Simulation summary

- LiCo(PO4)(OH) (P-1): r2SCAN meta-GGA modulus of elasticity in shear 80 GPa, modulus of elasticity in tension 196 GPa
- Ca5Si3F (I4/mcm): r2SCAN meta-GGA modulus of elasticity in shear 36 GPa, modulus of elasticity in tension 87 GPa
- MnNiAs (Pnma): r2SCAN meta-GGA modulus of elasticity in shear 40 GPa, modulus of elasticity in tension 108 GPa
- ordered Hf₀.₅Ti₀.₅C (I4₁/amd): r2SCAN meta-GGA modulus of elasticity in shear 186 GPa, modulus of elasticity in tension 447 GPa
- Ni2 Ta1 Te3 (P2₁/m): r2SCAN+rVV10 modulus of elasticity in shear 20 GPa, modulus of elasticity in tension 51 GPa
- Ag8Se (I4/mmm): r2SCAN meta-GGA modulus of elasticity in shear 24 GPa, modulus of elasticity in tension 66 GPa
- As2 Se2 Te1 (P2₁/c): r2SCAN meta-GGA modulus of elasticity in shear 10 GPa, modulus of elasticity in tension 24 GPa
- MgZnS2 (P-4m2): r2SCAN meta-GGA modulus of elasticity in shear 27 GPa, modulus of elasticity in tension 70 GPa